First-principles data

Q: What does MACE-MPA-0+D3(BJ) (machine-learned potential) give for In3AlAs2Sb2 [P3m1, trigonal] (at 6 GPa)?
A: The volume is 27 A^3/atom.

Q: What does HSE give for In3Ga2As5 [R3m] (on the lattice of In3Ga2P5)?
A: The calculated lowest direct bandgap is 0.906 eV.